Simulation summary

Calculations on Sn2BeMgP4 (I-4) with GGA-PBEsol yield a ΔH_f of -0.2 eV atom⁻¹.
Calculations on Cd4K2Cs2As3P (Cm) with GGA-PBEsol yield a ΔH_f of -0.4 eV atom⁻¹.
Calculations on InGa3S6 (R3) with r2SCAN+D3(BJ) (remark: doubtful: it includes the strain energy of another functional's geometry) yield a ΔH_f of -0.7 eV atom⁻¹.
With RPA@r2SCAN, we obtain for gold cyanide (P6mm) a ΔH_f of 0.5 eV atom⁻¹.
Calculations on GaPd5 (P-62m) with HSE (remark: doubtful: it includes the strain energy of another functional's geometry) yield a ΔH_f of -0.4 eV atom⁻¹.
With GGA-PBEsol, we obtain for In2S2Se (Imm2) a ΔH_f of -0.5 eV atom⁻¹.
Calculations on Sn2TiSe6 (C2/m) with r2SCAN+rVV10 (remark: doubtful: it includes the strain energy of another functional's geometry) yield a ΔH_f of -0.7 eV atom⁻¹.
Calculations on MoTi3C2Si2 (Pmm2) with GGA-PBEsol yield a ΔH_f of -0.3 eV atom⁻¹.
With r2SCAN+SOC, we obtain for Al3PtTa2 (P3m1) a ΔH_f of -0.3 eV atom⁻¹.
With GGA-PBEsol, we obtain for CaSr3N4H2 (P1) a ΔH_f of -0.7 eV atom⁻¹.
With BLYP, we obtain for Ga3In3Y2N8 (P3m1) (remark: doubtful: it includes the strain energy of another functional's geometry) a ΔH_f of -0.4 eV atom⁻¹.
Calculations on AgPtTi4 (P4/mmm) with MACE-MPA-0 (machine-learned potential) yield a ΔH_f of -0.4 eV atom⁻¹.
With HSE, we obtain for K2TeSOF4 (Cm) (remark: doubtful: it includes the strain energy of another functional's geometry) a ΔH_f of -1.9 eV atom⁻¹.
Calculations on AcAgOTe (P4/nmm) with r²SCAN yield a ΔH_f of -2.1 eV atom⁻¹.
With HSE, we obtain for HfY2MgO6 (R3) a ΔH_f of -3.5 eV atom⁻¹.
Calculations on PbAu2BaTe4 (I222) with r2SCAN+SOC yield a ΔH_f of -0.6 eV atom⁻¹.
Calculations on copper metasilicate (Pmma) with TM (remark: not the ground state; doubtful: it includes the strain energy of another functional's geometry) yield a ΔH_f of -1.9 eV atom⁻¹.
Calculations on MgCsSbBr6 (P312) with MS-PBEl yield a ΔH_f of -1.2 eV atom⁻¹.
Calculations on Na2KSb (Fm-3m) with GGA-PBEsol yield a ΔH_f of -0.4 eV atom⁻¹.
With DFT-LDA, we obtain for ZnGeSe2 (R3m) a ΔH_f of -0.4 eV atom⁻¹.
Calculations on RbMgP (P4/nmm) with BLYP yield a ΔH_f of -0.8 eV atom⁻¹.
Calculations on MoW2TaAs4 (Amm2) with optB88-vdW yield a ΔH_f of 0.0 eV atom⁻¹.
With GGA-PBEsol, we obtain for zinc orthostannate (Imma) a ΔH_f of -1.4 eV atom⁻¹.
With r²SCAN, we obtain for GaAl3In2As4Sb2 (Cm) a ΔH_f of -0.4 eV atom⁻¹.
Calculations on BeZnPb2As4 (I-42m) with GGA-PBEsol yield a ΔH_f of 0.0 eV atom⁻¹.
With optB86b-vdW, we obtain for Sn3Pb3Se2Te4 (C2/m) (remark: doubtful: it includes the strain energy of another functional's geometry) a ΔH_f of -0.4 eV atom⁻¹.
Calculations on Sn2Ta (I4/mcm) with GGA-PBEsol yield a ΔH_f of -0.1 eV atom⁻¹.
With r²SCAN, we obtain for ZnCdMgS3 (P3m1) a ΔH_f of -1.1 eV atom⁻¹.
Calculations on Ga2RhSc3 (P4/mmm) with optB88-vdW (remark: doubtful: it includes the strain energy of another functional's geometry) yield a ΔH_f of -0.8 eV atom⁻¹.
With r²SCAN, we obtain for Mg2SiO4 (P-3m1) a ΔH_f of -3.1 eV atom⁻¹. In the lab, Mg2SiO4 (forsterite, Pnma) shows a formation enthalpy of -2178 kJ/mol, or -3.225 eV/atom (298 K).
Calculations on Rb6ICl5 (P-62m) with r²SCAN yield a ΔH_f of -2.1 eV atom⁻¹.
With optB88-vdW, we obtain for Zn2CdMgTe4 (Amm2) a ΔH_f of -0.6 eV atom⁻¹.